Crystal, Symmetry, System, Theory, Remark, Result
B5 Pb1 Zr3, "P6̄m2, no. 187", -, r2SCAN, -, calculated Eg 0.00 eV
Gd1 P1 Si62, "R3m, no. 160", -, HSE06, -, calculated Eg 0.85 eV
ordered Rb₄Hf₀.₁₂₅Ti₀.₈₇₅O₄, "P1, no. 1", (101) surface, r2SCAN, -, E_surf 0.40 J m⁻²
Al2 Mn1, "C2/c, no. 15", -, r2SCAN, -, maximum local magnetic moment 2.85 μ_B; magnetization 0.00 T; absolute value of the spin polarization at EF 0.00 %; energy of the lowest non-ferromagnetic order relative to the ferromagnetic state -106 meV per magnetic atom
B1 Cu1 Ga2 Mg1 N8 Si3, "Pc, no. 7", -, HSE06, -, net spin moment 0.00 μ_B/atom
Cu1 Ni1 Sb2, "P3̄m1, no. 164", "(101̄0) surface, sites: 1", "RPA, on RPBE's structures", -, E_ads(H) from the RPA 0.07 eV; E_ads^RPA(CO) -0.43 eV; RPA adsorption energy of H relative to that of CO 0.50 eV
Be1 N2 Ti1, "Pna2₁, no. 33", -, r2SCAN, -, mass density 3.66 g/cm³; E_compound − E_competing phases 94 meV atom⁻¹; cohesive energy 5.92 eV/atom
Cu3 Na1 O6 Zr2, "C2/m, no. 12", -, r2SCAN, -, bulk modulus B0 110 GPa
Ba3 C1 Cs1 F4 N5, "P4̄2m, no. 111", -, r2SCAN+rVV10, -, heat of formation -2.15 eV/atom
O4 Sn3 Sr1, "P6̄2c, no. 190", (303̄1) surface, r2SCAN, may be polar, E_surf 0.57 J m⁻²
Zn4PS2Br, Pmn21, -, "the study of doping limits (r2SCAN, against HSE06's band edges)", -, "EF − EV at the p-type doping limit 0.99 eV; E_CBM − E_pin for n-type doping 1.13 eV; min(n-type doping limit below CBM, p-type doping limit above VBM) 0.99 eV"
NaGeSiN3, P21, -, r2SCAN+rVV10, -, mass density 4.07 g/cm³; E_compound − E_competing phases 2 meV atom⁻¹; cohesive energy 4.90 eV/atom